With DFT-PBEsol, we obtain for Cr23C6 [Fm-3m] a formation energy per atom of -0.14 eV/atom. In experiments on Cr23C6 (Fm-3m), the formation enthalpy is -328.4 kJ/mol (cubic, 298 K).